r2SCAN meta-GGA predicts that Sr₂Pd₆Sn [C2/m, #12] has a mean distance from Pd to its 9 nearest neighbours of 2.877 Å.

r2SCAN meta-GGA gives PdPt₂Pb₇ [Fmm2, #42] a mean distance from Pd to its 9 nearest neighbours of 2.983 Å.